Calculated properties

1. Ag2 Cd1 O4 in I41/a, No. 88, missing oxygen atom: r2SCAN with HSE06 band edges (2+/+) charge transition level above the VBM 0.64 eV, (2+/+) charge transition level below the CBM 1.51 eV, (+/0) charge transition level above the VBM 1.11 eV, (+/0) charge transition level below the CBM 1.04 eV, (0/−) charge transition level above the VBM 2.00 eV, (0/−) charge transition level below the CBM 0.15 eV
2. (20-1) B2 Ca1 O6 Sr2 surface in C2/m, No. 12, outermost layer O, subsurface B, from the bulk band edges: r²SCAN ionization potential (IP) 5.45 eV